amorphous In-Ga-Zn oxide (In:Ga:Zn = 3:1:1), In atom (neighbours O at 2.06, 2.10, 2.11, 2.12 and 2.24 Å; nearest metal In at 3.19 Å; 2.28 Å from the defect) at an O vacancy (charge +1; the missing O was bonded to 4 In; nearest metals In at 2.2 Å, In at 2.2 Å, In at 2.3 Å, In at 2.3 Å and Ga at 3.8 Å) / r²SCAN (remark: not checked against measurements; a learned potential made the glass; it may ionize in a larger cell; this method's Ga and In couplings were 30 to 70% too small in two measured radicals; the isotropic part lacks core polarization; this form is never the stable one in HSE06) / isotropic ¹¹⁵In hyperfine coupling 79.3 MHz / principal ¹¹⁵In hyperfine value (smallest in size) 75.6 MHz / principal ¹¹⁵In hyperfine value (middle in size) 76.8 MHz / principal ¹¹⁵In hyperfine value (largest in size) 85.3 MHz